Computed values

When Zn3AsCl2I (Pm) is calculated with DFT-r2SCAN (remark: without LO-TO splitting), the top optical phonon is 290 cm⁻¹.

We ran PET-MAD-S 1.6 (machine-learned potential) on ScTaAu8 (P4/m) and found that its bulk modulus is 131 GPa.